DFT results

| Crystal | Case | Theory | Remark | E_LUMO − E_vac for the upper half of the slab [eV] |
|---|---|---|---|---|
| initially bare β-Si3N4(10-10), after replacing 2.3 N per nm² by 3 Cl each | 1.32 nm² cell | HSE06//r2SCAN+rVV10 | a rebuilt layer, which a real surface needn't reach | -2.21 |